First-principles data

2D heterostructure LaOBr/BiOI
functional: r2SCAN+rVV10 with HSE06 band edges
conduction-band offset (LaOBr minus BiOI): 2.42 eV

2D heterostructure phosphorene/GaSe
functional: r2SCAN+rVV10 with HSE06 band edges
remark: this method failed a lab check: barrier for holes
valence-band offset (GaSe minus phosphorene): -0.997 eV